HSE06-D3(BJ)//r²SCAN+rVV10 run on amorphous SiO2 with 4.1×10¹⁴ OH/cm², reaction OH* + triazole → C2H2N3* + H2O (triazole = 1,2,4-triazole), slab cell with a surface area of 1.45 nm² (remark: r2SCAN+rVV10 missed its lab check on barriers; one patch of a glass that a learned potential made; the slab has a lower form) finished: reaction barrier from the adsorbed state = 1.40 eV, energy of the transition state with respect to the separated reactants = 0.16 eV
rev-vdW-DF2//r²SCAN+rVV10 run on Si(111) saturated with one H on every outermost Si atom, reaction Si-H* + SiMe3(NMe2) → Si-SiMe3* + HNMe2 (ligand exchange on a hydrogen-ended surface), lateral cell area of 1.15 nm² (remark: not checked against measurements) finished: energy barrier measured from the adsorbed state = 1.41 eV, E_TS − E(separated reactants) = 1.00 eV, activation energy of the reverse reaction starting from the adsorbed products = 1.22 eV, energetic span δE, max(E_j − E_i) with state j after state i, desorption included = 1.41 eV
HSE06-D3(BJ)//r²SCAN+rVV10 run on fluorinated α-Al2O3(0001), with 15.3 F per nm², ligand transfer F* + HBr → Br* + HF, which hands Br to a top Al atom (originally bonded to 3 O and 3 F), 1.37 nm² cell (remark: r2SCAN+rVV10 missed its lab check on barriers; a lower path may exist) finished: energy barrier from the adsorbed state = 3.38 eV, E_TS − E_separated reactants = 3.17 eV, reverse activation energy from an intermediate = 2.15 eV, highest overall barrier between any state and a later state, with the desorption step counted = 3.38 eV
RPBE//r²SCAN+rVV10 run on bare InAs(110) surface, reaction Sb (adatom) + As (top layer) → Sb (top layer) + As (adatom) (an adatom's exchange into the top layer), lateral cell area of 1.57 nm² (remark: not checked against measurements; a lower path may exist) finished: activation barrier = 0.86 eV, reverse reaction barrier = 0.49 eV
r²SCAN+rVV10 run on TiN (100), bare, reaction Zr(NMe2)4 → C8H23N4Zr* + H* (by C-H scission, on the surface's metal atoms; Zr(NMe2)4 = tetrakis(dimethylamido)zirconium) at a full inhibitor layer of aniline (bound by aniline → C6H6N* + ½ H2; 4.5 per nm²), slab cell with a surface area of 1.78 nm² (remark: not checked against measurements; a higher saddle may lie on the way; an unconfirmed saddle; its electronic state is in doubt) finished: reaction barrier from the adsorbed state = 3.03 eV
optB88-vdW//r²SCAN+rVV10 run on NH2/OH/NH-terminated amorphous Si2N2O (1.7, 3.4 and 3.4 groups/nm², respectively), reaction N-H* + MoOCl4 → N-MoOCl3* + HCl, slab cell with a surface area of 1.18 nm² (remark: r2SCAN+rVV10 missed its lab check on barriers; a lower path may exist; its edge-sharing tetrahedra may be unusually reactive; one patch of a glass that a learned potential made; other bonds change too; the slab has a lower form) finished: reaction barrier from the adsorbed state = 0.87 eV, energy of the transition state with respect to the separated reactants = -0.34 eV
PBE0-D3(BJ) on r²SCAN+rVV10 geometries run on amorphous hydrogenated silicon with 10 at.% hydrogen content (simulated as H12Si108), reaction Si-Si + H2O → Si-OH + H-Si of one molecule with one Si-Si bond, one typical site, d(Si–Si) = 2.34 Å, attacked Si bound to 4 Si, leaving Si to 4 Si, ∠(attacked–leaving–neighbor) = 106°, 106°, 109° (remark: barely checked against measurements; a learned potential made the glass; other bonds change too; probably about 0.2 eV too low, to judge by coupled cluster on molecules; the highest of 2 saddles; a higher saddle may lie on the way) finished: ΔE‡ relative to the molecule's lowest minimum beside the bond = 1.08 eV
rev-vdW-DF2//r²SCAN+rVV10 run on amorphous Si3N4 slab terminated by F (4.3 per nm²) and NH (4.3 per nm²), reaction F* + BuSH → SBu* + HF (BuSH = butanethiol), slab cell with a surface area of 1.16 nm² (remark: r2SCAN+rVV10 missed its lab check on barriers; its edge-sharing tetrahedra may be unusually reactive; one patch of a glass that a learned potential made; the slab has a lower form) finished: reaction barrier from the adsorbed state = 1.68 eV, energy of the transition state with respect to the separated reactants = 1.03 eV
HSE06-D3(BJ)//r²SCAN+rVV10 run on clean Si(001)-2×1, with one As atom just under the site, reaction GeH4(g) → GeH3* + H* (dissociative adsorption) at the two atoms of one dimer (bare Si and bare Si), 2.36 nm² cell (remark: r2SCAN+rVV10 missed its lab check on barriers; its electronic state is in doubt) finished: energy barrier measured from the adsorbed state = 0.48 eV, E_TS − E(separated reactants) = -0.04 eV, reverse reaction barrier = 2.19 eV, maximum uphill energy along the reaction pathway, from any state to any later one = 0.48 eV
RPBE//r²SCAN+rVV10 run on Ge(100)-(2×1):H, one H per surface dimer atom, reaction Ge-H* + SiH3(NiPr2) → Ge-SiH3* + HNiPr2 (ligand exchange on a hydrogen-ended surface), lateral cell area of 1.28 nm² (remark: not checked against measurements) finished: energy barrier measured from the adsorbed state = 0.68 eV, E_TS − E(separated reactants) = 1.02 eV, activation energy of the reverse reaction starting from the adsorbed products = 0.69 eV, energetic span δE, max(E_j − E_i) with state j after state i, desorption included = 1.07 eV
HSE06-D3(BJ)//r²SCAN+rVV10 run on otherwise H-covered Ge(001)-2×1, reaction Ge2H6(g) → GeH3* + GeH3* (dissociative adsorption; GeH3 goes to the Ge atom and GeH3 to the Si atom) at the two atoms of one dimer (bare Ge and bare Si), 2.56 nm² cell (remark: r2SCAN+rVV10 missed its lab check on barriers) finished: energy barrier measured from the adsorbed state = 0.86 eV, E_TS − E(separated reactants) = 0.07 eV, maximum uphill energy along the reaction pathway, from any state to any later one = 0.86 eV
rev-vdW-DF2//r²SCAN+rVV10 run on otherwise clean Si(001)-2×1 in which the first atom's dimer partner is one Sn atom, reaction H* + H* → H2(g) (recombinative desorption) at neighbouring atoms of two dimers in one row (Si-H and Si-H), lateral cell area of 2.36 nm² (remark: r2SCAN+rVV10 missed its lab check on barriers) finished: activation barrier = 1.87 eV, activation energy of the reverse reaction starting from the adsorbed products = 0.32 eV
r²SCAN+rVV10 run on GaP(001) 2×2 surface under H coverage, reaction CH3(g) + H* → CH4(g) (abstraction by a radical) at a surface P atom, 1 H/dimer, cell area 1.18 nm² (remark: this method missed its lab check on barriers; no saddle was found) finished: activation barrier relative to the start of the reaction pathway = 0.00 eV, energetic span δE, max(E_j − E_i) with state j after state i, desorption included = 0.16 eV
ωB97M-V//r²SCAN+rVV10 with a CCSD(T) cluster correction run on otherwise H-covered 4H-SiC(000-1), reaction H(g) + CH3* → CH2* + H2(g) (abstraction by a radical) at a surface C atom, a neighbouring C bears H, 0.98 nm² cell (remark: r2SCAN+rVV10 missed its lab check on barriers) finished: energy barrier measured from the adsorbed state = 0.36 eV, E_TS − E(separated reactants) = 0.37 eV, activation energy of the reverse reaction starting from the adsorbed products = 0.71 eV, energetic span δE, max(E_j − E_i) with state j after state i, desorption included = 0.37 eV
r²SCAN on r²SCAN+rVV10 geometries run on vitreous HfO2, reaction Hf-O + NH3 → Hf-NH2 + H-O of one molecule with one Hf-O bond, attack at the Hf of one HfO6 unit, 2.04 Å bond taken as typical, leaving O shared by 3 Hf at 103° and 140° to this bond (remark: barely checked against measurements; a learned potential made the glass; other bonds change too; probably about 0.2 eV too low, to judge by coupled cluster on molecules; the search is unsure in glasses with a metal; includes the molecule's move from another atom, where it may react more easily; the attacked bond doesn't fully break) finished: ΔE‡ relative to the molecule's lowest minimum beside the bond = 2.44 eV
r²SCAN+rVV10 run on YF3(010), ligand transfer F* + SiCl4 → Cl* + SiFCl3, which hands Cl to a top Y atom (originally bonded to 8 F), 1.66 nm² cell (remark: this method missed its lab check on barriers) finished: energy barrier from the adsorbed state = 0.76 eV, E_TS − E_separated reactants = 0.22 eV, E_a,rev (from the adsorbed products) = 1.21 eV, highest overall barrier between any state and a later state, with the desorption step counted = 0.76 eV
RPBE//r²SCAN+rVV10 run on otherwise clean GaN(11-20), reaction H2O(g) + CH3* → OH* + CH4(g) (exchange with a surface group; the molecule's H atom bonds to the surface group's C atom, and the rest of the molecule stays on the surface) at a surface Ga atom, next to one H-capped N atom, supercell area 1.14 nm² (remark: not checked against measurements; the saddle covers only part of the step) finished: reaction barrier with respect to the adsorbed initial state = 1.35 eV, barrier height measured from the separated reactants = 0.48 eV, overall barrier height including desorption, max(E_j − E_i) over all states i and later states j = 1.35 eV
RPBE//r²SCAN+rVV10 run on otherwise clean GaAs(001)-c(4×4)α, reaction H* + H* → H2(g) (recombinative desorption) at the two atoms of one dimer (Ga-H and As-H), for the centre dimer of a block in a cell of 1.28 nm² (remark: r2SCAN+rVV10 missed its lab check on barriers; the surface rearranged as it relaxed) finished: activation barrier = 1.20 eV, activation energy of the reverse reaction starting from the adsorbed products = 1.42 eV
optB88-vdW//r²SCAN+rVV10 run on clean copper (111) surface, reaction TaCl5 → TaCl4* + Cl*, slab cell with a surface area of 0.88 nm² (remark: r2SCAN+rVV10 missed its lab check on barriers) finished: reaction barrier from the adsorbed state = 0.23 eV, energy of the transition state with respect to the separated reactants = -0.77 eV
r²SCAN+rVV10 run on Cu2O(100) with 5.6 bridging OH per 100 Å² (model for the native oxide on copper), reaction Hf(NO3)4 → Hf(NO3)3* + NO3*, slab cell with a surface area of 1.43 nm² (remark: this method missed its lab check on barriers) finished: reaction barrier from the adsorbed state = 1.35 eV, energy of the transition state with respect to the separated reactants = -0.55 eV
RPBE//r²SCAN+rVV10 run on bare GaSb(110) surface, reaction Zn (adatom) + Ga (top layer) → Zn (top layer) + Ga (adatom) (an adatom's exchange into the top layer), lateral cell area of 1.58 nm² (remark: not checked against measurements) finished: activation barrier = 0.83 eV, reverse reaction barrier = 0.64 eV
HSE06-D3(BJ)//r²SCAN+rVV10 run on amorphous InGaZnO4 with 6.9×10¹⁴ OH/cm², reaction OH* + aniline → NHPh* + H2O, slab cell with a surface area of 1.16 nm² (remark: r2SCAN+rVV10 missed its lab check on barriers; one patch of a glass that a learned potential made; the slab has a lower form) finished: reaction barrier from the adsorbed state = 0.68 eV, energy of the transition state with respect to the separated reactants = -0.52 eV
ωB97M-V//r²SCAN+rVV10 run on fluorinated wurtzite ZnO (10-10) surface with an F coverage of 11.9 nm⁻², ligand transfer F* + SiCl4 → Cl* + SiFCl3, which hands Cl to a top Zn atom (originally bonded to 4 F and 1 O; already with 1 Cl in place of as many F), A = 1.34 nm² per surface cell (remark: r2SCAN+rVV10 missed its lab check on barriers; the surface is metastable, as it has a lower form) finished: energy barrier from the adsorbed state = 0.55 eV, E_TS − E_separated reactants = 0.01 eV, E_a,rev (from the adsorbed products) = 1.49 eV, highest overall barrier between any state and a later state, with the desorption step counted = 0.55 eV
r²SCAN+rVV10 run on Ir(111) with 3.9×10¹⁴ cm⁻² O adsorbed on the terrace, etch step *IrO + *O → IrO2(g) (the Ir is an adatom, and takes O from the terrace), A = 1.02 nm² per surface cell (remark: not checked against measurements; a higher saddle may lie on the way) finished: activation barrier = 0.85 eV, E_a,rev (from the adsorbed products) = 0.51 eV